Computed values

Tetrakis(dimethylamido)zirconium adsorbed on a full inhibitor layer of acetic acid (bound by AcOH + OH* → C2H3O2* + H2O; 3.4 per nm²) on amorphous SiO2 with 4.1 OH per nm² (1.45 nm² cell, gas at 10 Pa) was studied in transition-state theory on ωB97M-V//r2SCAN+rVV10 (remark: not checked against measurements; one patch of a glass that a learned potential made; the slab has a lower form; with estimated vibrations), where its log10(equilibrium coverage) of the molecularly adsorbed species at 250 °C, as a fraction of sites and with reactions neglected equals -7.8.
Bis(ethylcyclopentadienyl)ruthenium adsorbed on a full inhibitor layer of ethanol (bound by EtOH → C2H5O* + ½ H2; 5.7 per nm²), less one molecule per cell, on bare (0001) face of ruthenium (cell footprint 1.57 nm², gas pressure set to 10 Pa) was studied in transition-state theory on optB88-vdW//r2SCAN+rVV10 (remark: not checked against measurements; with estimated vibrations), where its log10(equilibrium coverage) of the molecularly adsorbed species at 250 °C, as a fraction of sites and with reactions neglected equals -6.8.